Calculated properties

formula	space group	functional	hole effective mass in the lightest direction [m₀]	effective hole mass mh* along the direction of largest mass [m₀]	energy separation between the highest and second-highest valence bands at the VBM k-point [eV]	minimum energy separation to the next conduction band for states near the CBM [eV]	smallest energy separation to the next band among states near the valence band maximum [eV]	average effective mass of the heavier carrier (r2SCAN) [m₀]
Zn2Sb3I	C2/c	a calculation of effective masses (r2SCAN on HSE06's structure, without spin-orbit coupling)	0.36	3.25	0.72	0.57	0.19	0.70